Calculated properties

LDA run on rutile-type TiO2 with 1 substitutional Er on the Ti sublattice and 1 interstitial H per 8-formula-unit cell, lowest-energy configuration found, relaxed to zero stress, space group P1, parent rutile axes with a ≤ b (remark: the same calculation in PBEsol on the r2SCAN+rVV10 structure missed its lab check) finished: optical permittivity along a = 6.42, optical permittivity along b = 6.50, optical permittivity along c = 7.26
PBEsol on r²SCAN+rVV10 geometries run on SrZrO3 in its perovskite form, (001) film, -3% epitaxial strain, P21/m structure, pseudocubic cell with a ≤ b (remark: this method missed its lab check) finished: optical permittivity along a = 4.66, optical permittivity along b = 4.67, optical permittivity along c = 4.71
PBEsol on r²SCAN+rVV10 geometries run on RP-type layered perovskite Sr2TiO4, (001) film clamped to the lattice of SrMoO3, space group Fmm2, the ideal Ruddlesden-Popper cell's axes a ≤ b (remark: this method missed its lab check) finished: optical permittivity along a = 5.04, optical permittivity along b = 5.04, optical permittivity along c = 4.83
LDA run on (Zn, Ta) co-doped anatase TiO2 (1 Zn_Ti + 2 Ta_Ti in 8 f.u.), minimum-energy configuration among those tried, stress σ = 0, SG Cm, ideal anatase axes a ≤ b (remark: the same calculation in PBEsol on the r2SCAN+rVV10 structure missed its lab check) finished: optical permittivity along a = 6.22, optical permittivity along b = 6.17, optical permittivity along c = 5.58
PBEsol on r²SCAN+rVV10 geometries run on NaTaO3 in its perovskite form, (001) film at +3% biaxial strain, space group Cc, pseudocubic axes a ≤ b (remark: this method missed its lab check) finished: optical permittivity along a = 4.92, optical permittivity along b = 4.92, optical permittivity along c = 5.05
PBEsol run on anatase-phase TiO2 with 1 Ba substituted for Ti and 1 O atom removed in a cell of 16 formula units, most stable configuration found, fully relaxed cell, P1 symmetry, ideal anatase axes with a ≤ b (remark: the same calculation in PBEsol on the r2SCAN+rVV10 structure missed its lab check; the anatase cell is partly reconstructed) finished: optical permittivity along a = 6.51, optical permittivity along b = 6.18, optical permittivity along c = 5.92
LDA run on TiO2 in the rutile structure with Al on 2 of the Ti sites and 1 O site left vacant in 16 formula units, lowest-energy config. found, (101) film, ε_biaxial = -2%, SG P1, ideal rutile a, b, c axes (remark: the same calculation in PBEsol on the r2SCAN+rVV10 structure missed its lab check; the rutile cell can't hold a distortion that may lower it; for one orientation of the dopants) finished: optical permittivity along a = 6.41, optical permittivity along b = 6.35, optical permittivity along c = 7.69
PBEsol on r²SCAN+rVV10 geometries run on SrTiO3 in its perovskite form, (110) film at +1% biaxial strain, space group Cc, pseudocubic axes a ≤ b (remark: this method missed its lab check; its symmetry isn't settled) finished: optical permittivity along a = 6.20, optical permittivity along b = 6.20, optical permittivity along c = 5.90
LDA run on SrTiO3 (perovskite, 8 f.u.) with Gd-for-Sr substitution (×2) and Sr vacancy (×1), lowest arrangement found, stress-free, space group Pmm2, pseudocubic axes a ≤ b ≤ c (remark: the same calculation in PBEsol on the r2SCAN+rVV10 structure missed its lab check) finished: optical permittivity along a = 6.19, optical permittivity along b = 6.21, optical permittivity along c = 5.39
PBEsol on r²SCAN+rVV10 geometries run on rutile-type TiO2 with 1 Gd and 1 Ta substituted on the Ti sublattice per 8-formula-unit cell, lowest-energy configuration found, relaxed to zero stress, space group P1, parent rutile axes with a ≤ b (remark: this method missed its lab check) finished: optical permittivity along a = 6.19, optical permittivity along b = 6.17, optical permittivity along c = 7.21
LDA run on (111) superlattice composed of the perovskites SrTiO3 and CaZrO3, 1 and 1 cation planes in turn, stress-free, space group Pc, pseudocubic axes a ≤ b ≤ c (remark: the same calculation in PBEsol on the r2SCAN+rVV10 structure missed its lab check) finished: optical permittivity along a = 5.36, optical permittivity along b = 5.39, optical permittivity along c = 5.39
LDA run on rutile TiO2 with 2 La for Ti and 1 O vacancy in 12 formula units, lowest arrangement found, stress-free, space group P1, the ideal rutile cell's axes a ≤ b (remark: the same calculation in PBEsol on the r2SCAN+rVV10 structure missed its lab check; the rutile cell is probably only metastable; the rutile cell is partly reconstructed; the rutile cell can't hold a distortion that may lower it) finished: optical permittivity along a = 5.97, optical permittivity along b = 6.29, optical permittivity along c = 6.54
LDA run on periodic (001) heterostructure of rutile-structured TiO2 and HfO2, alternating 5 and 1 cation layers, zero stress, space group C2/m, ideal rutile axes with a ≤ b (remark: the same calculation in PBEsol on the r2SCAN+rVV10 structure missed its lab check; the rutile cell can't hold a distortion that may lower it) finished: optical permittivity along a = 6.82, optical permittivity along b = 6.82, optical permittivity along c = 7.97
LDA run on TiO2 in the rutile structure with Sr on 1 of the Ti sites and 1 O site left vacant in 16 formula units, lowest-energy config. found, stress = 0, SG Cm, ideal rutile axes, a ≤ b (remark: the same calculation in PBEsol on the r2SCAN+rVV10 structure missed its lab check; the rutile cell is partly reconstructed; the rutile cell can't hold a distortion that may lower it) finished: optical permittivity along a = 6.59, optical permittivity along b = 6.59, optical permittivity along c = 7.81
LDA run on CaTiO3 (perovskite, 8 f.u.) with Y-for-Ca substitution (×2) and Ca vacancy (×1), lowest-energy configuration found, zero stress, space group Pm, pseudocubic axes with a ≤ b ≤ c (remark: the same calculation in PBEsol on the r2SCAN+rVV10 structure missed its lab check) finished: optical permittivity along a = 6.22, optical permittivity along b = 6.03, optical permittivity along c = 6.18
LDA run on W-substituted anatase TiO2 with 2 of the Ti atoms replaced and 1 removed in every 8 formula units, most stable configuration found, fully relaxed cell, P2 symmetry, ideal anatase axes with a ≤ b (remark: the same calculation in PBEsol on the r2SCAN+rVV10 structure missed its lab check) finished: optical permittivity along a = 6.29, optical permittivity along b = 6.29, optical permittivity along c = 5.65
PBEsol on r²SCAN+rVV10 geometries run on TiO2 in the rutile structure with Ga on 2 of the Ti sites and 1 O site left vacant in 8 formula units, (101) epilayer commensurately strained on RuO2, most stable atomic arrangement identified, sp. gr. P1, crystallographic axes of ideal rutile (remark: this method missed its lab check; for one orientation of the dopants) finished: optical permittivity along a = 6.28, optical permittivity along b = 6.07, optical permittivity along c = 7.01
LDA run on (111) superlattice composed of the perovskites SrTiO3 and BaTiO3, alternating 1 and 3 cation layers, zero stress, space group R3m, pseudocubic axes with a ≤ b ≤ c (remark: the same calculation in PBEsol on the r2SCAN+rVV10 structure missed its lab check) finished: optical permittivity along a = 6.37, optical permittivity along b = 6.33, optical permittivity along c = 6.33
LDA run on rutile-type TiO2 with 2 substitutional Ga on the Ti sublattice and 2 interstitial Li per 8-formula-unit cell, lowest-energy configuration found, relaxed to zero stress, space group C2, parent rutile axes with a ≤ b (remark: the same calculation in PBEsol on the r2SCAN+rVV10 structure missed its lab check; functionals give different forms of the rutile cell) finished: optical permittivity along a = 5.84, optical permittivity along b = 5.92, optical permittivity along c = 6.88
LDA run on anatase TiO2 supercell of 8 formula units with 1 Ga substituting for Ti and 1 Cl for O, most stable configuration found, fully relaxed cell, P1 symmetry, ideal anatase axes with a ≤ b (remark: the same calculation in PBEsol on the r2SCAN+rVV10 structure missed its lab check) finished: optical permittivity along a = 6.14, optical permittivity along b = 5.45, optical permittivity along c = 5.70
PBEsol run on periodic (110) heterostructure of rutile-structured TiO2 and ZrO2, alternating 2 and 2 cation layers, zero stress, space group P-1, ideal rutile axes with a ≤ b (remark: the same calculation in PBEsol on the r2SCAN+rVV10 structure missed its lab check) finished: optical permittivity along a = 5.51, optical permittivity along b = 5.48, optical permittivity along c = 6.42
PBEsol run on TiO2 with a rutile-type crystal structure, (100) film strained 50% of the way to the lattice of MoO2, space group C2, the ideal rutile cell's axes (remark: the same calculation in PBEsol on the r2SCAN+rVV10 structure missed its lab check; its symmetry isn't settled) finished: optical permittivity along a = 6.92, optical permittivity along b = 7.11, optical permittivity along c = 8.73
LDA run on (La, Na) co-doped Ruddlesden-Popper Sr3Ti2O7 (1 La and 1 Na on Sr sites per 2 formula units), lowest arrangement found, stress-free, space group P1, the ideal Ruddlesden-Popper cell's axes a ≤ b (remark: the same calculation in PBEsol on the r2SCAN+rVV10 structure missed its lab check) finished: optical permittivity along a = 5.50, optical permittivity along b = 5.49, optical permittivity along c = 5.05
PBEsol run on perovskite CaTiO3 with 2 La for Ca and 2 Sc for Ti in 8 formula units, one quasi-random cell, stress-free, space group P1, pseudocubic axes a ≤ b ≤ c (remark: the same calculation in PBEsol on the r2SCAN+rVV10 structure missed its lab check) finished: optical permittivity along a = 5.72, optical permittivity along b = 5.67, optical permittivity along c = 5.61
PBEsol on r²SCAN+rVV10 geometries run on CaHfO3 in its perovskite form, P21/c phase, (111) film, biaxial strain of -2%, a ≤ b ≤ c in pseudocubic notation (remark: this method missed its lab check) finished: optical permittivity along a = 4.39, optical permittivity along b = 4.48, optical permittivity along c = 4.48
PBEsol on r²SCAN+rVV10 geometries run on Hf-doped anatase TiO2 (6 Hf replacing Ti per 8 f.u.), SQS, no configurational averaging, zero stress, space group: C2/m, axes: ideal anatase cell, a ≤ b (remark: this method missed its lab check) finished: optical permittivity along a = 4.79, optical permittivity along b = 4.75, optical permittivity along c = 4.51
LDA run on BaSnO3 in its perovskite form, (001) film, 0% epitaxial strain, I4/mcm structure, pseudocubic cell with a ≤ b (remark: the same calculation in PBEsol on the r2SCAN+rVV10 structure missed its lab check; its symmetry isn't settled) finished: optical permittivity along a = 4.78, optical permittivity along b = 4.78, optical permittivity along c = 4.78
PBEsol on r²SCAN+rVV10 geometries run on LaAlO3 in its perovskite form, (001) film at +1% biaxial strain, space group Imma, pseudocubic axes a ≤ b (remark: this method missed its lab check) finished: optical permittivity along a = 4.83, optical permittivity along b = 4.83, optical permittivity along c = 4.75
LDA run on TiO2 in the rutile structure with Al on 2 of the Ti sites and 1 O site left vacant in 8 formula units, lowest-energy config. found, (101) film, ε_biaxial = -1%, SG P1, ideal rutile a, b, c axes (remark: the same calculation in PBEsol on the r2SCAN+rVV10 structure missed its lab check) finished: optical permittivity along a = 5.70, optical permittivity along b = 5.68, optical permittivity along c = 6.56
PBEsol on r²SCAN+rVV10 geometries run on anatase phase of TiO2, (100) film at +2% biaxial strain, space group Imma, the ideal anatase cell's axes (remark: this method missed its lab check) finished: optical permittivity along a = 7.06, optical permittivity along b = 6.62, optical permittivity along c = 6.27
PBEsol run on rutile TiO2 with 2 In for Ti and 2 Ta for Ti in 8 formula units, lowest arrangement found, stress-free, space group Ima2, the ideal rutile cell's axes a ≤ b (remark: the same calculation in PBEsol on the r2SCAN+rVV10 structure missed its lab check) finished: optical permittivity along a = 5.89, optical permittivity along b = 5.89, optical permittivity along c = 6.64
LDA run on Be-substituted rocksalt MgO (4 Be_Mg per 16-f.u. cell), one quasi-random atomic arrangement, (001) film strained -2% along both in-plane directions, symmetry P1, pseudo-cubic axes ordered a ≤ b (remark: the same calculation in PBEsol on the r2SCAN+rVV10 structure missed its lab check) finished: optical permittivity along a = 3.13, optical permittivity along b = 3.14, optical permittivity along c = 3.16